Simulation summary

Co2 Hf1 In1 [P4/mmm]; r2SCAN meta-GGA; cobalt 3d occupation number per atom 7.8; occupied Co 3d band center relative to the Fermi level -1.93 eV; hafnium 5d occupation number per atom 3.2; occupied Hf 5d band center relative to the Fermi level -2.32 eV; indium 5s occupation number per atom 1.1; occupied In 5s band center relative to the Fermi level -6.30 eV
BaVS3 [Pnma]; r2SCAN meta-GGA; barium 5p occupation number per atom 6.0; occupied Ba 5p band centre relative to the VBM -13.02 eV; vanadium 3d occupation number per atom 3.7; occupied V 3d band centre relative to the VBM -2.50 eV; sulfur 3p occupation number per atom 4.8; occupied S 3p band centre relative to the VBM -2.77 eV
NpF3 [P63/mmc]; r2SCAN+U; neptunium 6d occupation number per atom 0.9; occupied Np 6d band centre relative to the VBM -6.61 eV; neptunium 5f occupation number per atom 4.2; occupied Np 5f band centre relative to the VBM -0.20 eV; fluorine 2p occupation number per atom 5.5; occupied F 2p band centre relative to the VBM -5.76 eV
arsenic triselenide (As2Se3) [P21/m]; r2SCAN+rVV10; arsenic 4s occupation number per atom 1.9; occupied As 4s band centre relative to the VBM -10.44 eV; arsenic 4p occupation number per atom 2.8; selenium 4p occupation number per atom 4.3; occupied Se 4p band centre relative to the VBM -2.97 eV
Al1 Pd3 Sc4 [P4/mmm]; r2SCAN meta-GGA; scandium 3d occupation number per atom 1.8; occupied Sc 3d band center relative to the Fermi level -2.26 eV; palladium 4d occupation number per atom 9.3; occupied Pd 4d band center relative to the Fermi level -3.69 eV; aluminum 3p occupation number per atom 2.5; occupied Al 3p band center relative to the Fermi level -2.44 eV
Ga3 Th1 Zn4 [P4/mmm]; r2SCAN meta-GGA; thorium 6d occupation number per atom 3.0; occupied Th 6d band center relative to the Fermi level -2.80 eV; thorium 5f occupation number per atom 0.5; occupied Th 5f band center relative to the Fermi level -1.52 eV; zinc 3d occupation number per atom 9.9; occupied Zn 3d band center relative to the Fermi level -7.77 eV
LaUCd2Sb2O2 [P4mm]; r2SCAN meta-GGA; lanthanum 5d occupation number per atom 1.4; occupied La 5d band center relative to the Fermi level -5.22 eV; lanthanum 4f occupation number per atom 0.2; occupied La 4f band center relative to the Fermi level -4.11 eV; uranium 6d occupation number per atom 1.5; occupied U 6d band center relative to the Fermi level -5.18 eV
Pd3CuBe2 [P4/mmm]; r2SCAN meta-GGA; palladium 4d occupation number per atom 9.3; occupied Pd 4d band center relative to the Fermi level -3.70 eV; copper 3d occupation number per atom 9.8; occupied Cu 3d band center relative to the Fermi level -2.31 eV
KAgYBr5 [C2/c]; r2SCAN+rVV10; potassium 3p occupation number per atom 6.0; occupied K 3p band centre relative to the VBM -12.53 eV; silver 4d occupation number per atom 9.9; occupied Ag 4d band centre relative to the VBM -1.86 eV; yttrium 4d occupation number per atom 1.7; bromine 4p occupation number per atom 5.5
C14H10FNO2 [P21]; r2SCAN+rVV10; nitrogen 2p occupation number per atom 2.9; occupied N 2p band centre relative to the VBM -6.17 eV; fluorine 2p occupation number per atom 5.3; occupied F 2p band centre relative to the VBM -6.55 eV
Mn1 Zn4 [C2/m]; r2SCAN meta-GGA; manganese 3d occupation number per atom 5.8; occupied Mn 3d band center relative to the Fermi level -3.02 eV; zinc 3d occupation number per atom 10; occupied Zn 3d band center relative to the Fermi level -7.75 eV
Cd(NH3)2I2 [C2/m]; r2SCAN+rVV10; iodine 5p occupation number per atom 5.7; occupied I 5p band centre relative to the VBM -0.96 eV
Mn2 O24 P6 V3 W1 [P1]; r2SCAN+U; phosphorus 3p occupation number per atom 1.0; occupied P 3p band centre relative to the VBM -6.98 eV; oxygen 2p occupation number per atom 5.0; occupied O 2p band centre relative to the VBM -4.83 eV
In1 Pt1 V6 [Pm-3]; r2SCAN meta-GGA; vanadium 3d occupation number per atom 4.0; occupied V 3d band center relative to the Fermi level -1.56 eV; platinum 5d occupation number per atom 8.8; occupied Pt 5d band center relative to the Fermi level -4.59 eV; indium 5s occupation number per atom 1.2; occupied In 5s band center relative to the Fermi level -6.95 eV
hexagonal lithium iodate; r2SCAN meta-GGA; iodine 5p occupation number per atom 2.2; occupied I 5p band centre relative to the VBM -4.71 eV; oxygen 2p occupation number per atom 5.0; occupied O 2p band centre relative to the VBM -1.98 eV
Ag2 Se2 Sr1 [R-3m]; r2SCAN meta-GGA; silver 4d occupation number per atom 9.9; occupied Ag 4d band centre relative to the VBM -3.79 eV; selenium 4p occupation number per atom 5.1; occupied Se 4p band centre relative to the VBM -2.40 eV
Ir2 La1 Ni1 Sc2 Sn3 [Amm2]; r2SCAN meta-GGA; tin 5p occupation number per atom 2.9; occupied Sn 5p band center relative to the Fermi level -3.22 eV
Li6 O6 Se1 [R-3]; r2SCAN meta-GGA; selenium 4p occupation number per atom 1.4; occupied Se 4p band centre relative to the VBM -5.77 eV; oxygen 2p occupation number per atom 5.2; occupied O 2p band centre relative to the VBM -2.00 eV
Ca2 Cd1 Sb2 [Cmc21]; r2SCAN+rVV10; cadmium 4d occupation number per atom 10; occupied Cd 4d band centre relative to the VBM -9.32 eV; antimony 5s occupation number per atom 1.8; occupied Sb 5s band centre relative to the VBM -9.24 eV; antimony 5p occupation number per atom 4.8; occupied Sb 5p band centre relative to the VBM -2.18 eV
Ca1 Pb1 S4 Sn2 [P2/m]; r2SCAN+rVV10; sulfur 3p occupation number per atom 4.8; occupied S 3p band centre relative to the VBM -3.65 eV
Pt1 Rh3 Sb4 Sr2 [P-4m2]; r2SCAN meta-GGA; antimony 5p occupation number per atom 3.6; occupied Sb 5p band center relative to the Fermi level -3.71 eV
TaNb3In [C2/m]; r2SCAN meta-GGA; indium 5p occupation number per atom 2.3; occupied In 5p band center relative to the Fermi level -3.02 eV
B5 Gd1 Ni1 O10 [P21/c]; r2SCAN+U; gadolinium 5d occupation number per atom 1.1; occupied Gd 5d band centre relative to the VBM -3.10 eV; gadolinium 4f occupation number per atom 7.1; occupied Gd 4f band centre relative to the VBM -2.44 eV; nickel 3d occupation number per atom 8.2; occupied Ni 3d band centre relative to the VBM -2.44 eV
Al2 Cu2 Sr1 [P4/nmm]; r2SCAN meta-GGA; copper 3d occupation number per atom 9.7; occupied Cu 3d band center relative to the Fermi level -3.33 eV; aluminum 3p occupation number per atom 2.6; occupied Al 3p band center relative to the Fermi level -2.35 eV